DFT results

compound & symmetry & case & method & result \\
\hline
Pb$_{3}$BiSb$_{5}$Te$_{12}$ & - & ultrathin sheet & DFT-r2SCAN & average distance from each atom to its closest neighbor 3.091 Å; vertical distance between the top and bottom atoms 11.23 Å; unit-cell edge length a 7.609 Å; mean nearest-neighbour (NN) distance of bismuth for a coordination number of 6 3.166 Å; mean nearest-neighbour (NN) distance of antimony for a coordination number of 6 3.108 Å \\
scandium sesquitelluride & R$\bar{3}$m & ultrathin sheet, 3-layer & PBE+D3(BJ) & average distance from each atom to its closest neighbor 2.861 Å; vertical distance between the top and bottom atoms 26.81 Å; mean interlayer d-spacing 9.953 Å \\
Zr$_{3}$SnS$_{8}$ & P$\bar{3}$m1 & ultrathin sheet, 3-layer & PBE+D3(BJ) & average distance from each atom to its closest neighbor 2.567 Å; vertical distance between the top and bottom atoms 14.44 Å; mean interlayer d-spacing 5.748 Å \\
InTe & R3m & sheet, 1 layer & PBE+D3(BJ) & average distance from each atom to its closest neighbor 2.825 Å; vertical distance between the top and bottom atoms 5.606 Å; unit-cell edge length a 4.312 Å \\